AlNi₂Ti₂P (space group R3m), V_Ti× center (10-fold site), 24-atom cell, from the pure elements by PET-OMat-S (machine-learned potential) → formation energy E_f 3.3 eV
GeSi9 (space group R3m), neutral Si vacancy (site 1 of 9), 30-atom cell, Ge-rich by SevenNet-l3i5 (machine-learned potential) → formation energy E_f 2.5 eV